{"formula": "YHSe₂", "sg": "P2₁/m, monoclinic", "case": "two-dimensional (2D) nanosheet, 1 layer", "xc": "LDA", "electron affinity [eV]": 4.42}
{"formula": "eta-Ti₃Cu₃O", "xc": "PBEsol", "formation energy [eV/atom]": -0.91}